r2SCAN+rVV10 predicts that HfO$_{2}$:(Al,Ta) in the polar Pca2₁ phase, on 6.25% and 6.25% of cation sites respectively (clamped to the polar phase's (001) plane at +2% biaxial strain, in its own lowest orientation, one quasi-random Hf28Al2Ta2O64 cell) has a cell volume divided by the number of cation sites of 33.43 Å³ and a mean biaxial stress (tension positive) of 4.9 GPa.